Calculated properties

DFT-r2SCAN predicts that polar orthorhombic HfO2 (space group 29) with cation-site Ba at 3.12% and compensating O vacancies on 1.56% of the O sublattice ((001) film at -1% biaxial strain, one quasi-random Hf31BaO63 cell, single domain, axis 1 the long one and 3 along the polarization as counted from fluorite) (remark: not checked against measurements) has a piezoelectric stress coefficient e33 of -0.98 C m⁻², a piezoelectric stress coefficient e31 of -1.38 C m⁻², a piezoelectric stress coefficient e32 of -1.55 C m⁻², a piezoelectric stress coefficient e15 of -0.19 C m⁻² and a piezoelectric stress coefficient e24 of 0.61 C m⁻².